Computed values

NaLi$_3$SiO$_4$ (I4/m) | r2SCAN meta-GGA | total magnetic moment per atom 0.00 μB/atom
Li$_2$PbGeS$_4$ (I$\bar{4}$2m) | HSE06+D3 | total magnetic moment per atom 0.00 μB/atom
Y3GaO6 (R-3) | r²SCAN+rVV10 | total magnetic moment per atom 0.00 μB/atom
ordered Mg$_{0.25}$Cd$_{0.75}$S (P$\bar{4}$3m) | r2SCAN meta-GGA | total magnetic moment per atom 0.00 μB/atom
Nd3ErO6 (R-3) | r2SCAN meta-GGA (remark: 4f moments left out) | total magnetic moment per atom 0.00 μB/atom
CaRhCu (Imma) | r²SCAN+rVV10 | total magnetic moment per atom 0.00 μB/atom
Rb$_6$Si$_2$O$_7$ (P2$_1$/c) | r2SCAN meta-GGA | total magnetic moment per atom 0.00 μB/atom
MgZr$_2$ (R$\bar{3}$m) | r²SCAN+rVV10 | total magnetic moment per atom 0.00 μB/atom
Cs$_3$AlTe$_3$ (P2$_1$/c) | r2SCAN meta-GGA | total magnetic moment per atom 0.00 μB/atom
YMgCu$_{10}$ (Pmmm) | r2SCAN meta-GGA | total magnetic moment per atom 0.00 μB/atom
SrCu$_2$Ge$_2$ (I4/mmm) | r2SCAN meta-GGA | total magnetic moment per atom 0.00 μB/atom
bis(pentafluorophenyl)tellurium (C$_{12}$TeF$_{10}$) (P2$_1$) | r2SCAN meta-GGA | total magnetic moment per atom 0.00 μB/atom
Ni$_5$O$_4$(AsO$_4$)$_2$ (C2/m) | r2SCAN meta-GGA | total magnetic moment per atom 0.00 μB/atom
Mg3CdTe4 (P-43m) | r²SCANh | total magnetic moment per atom 0.00 μB/atom
Be$_{15}$InSn$_{16}$P$_{32}$ (P$\bar{4}$) | r2SCAN meta-GGA | total magnetic moment per atom 0.00 μB/atom
Ti4TaO8 (C2/m) | r²SCAN+U+rVV10 | total magnetic moment per atom 0.08 μB/atom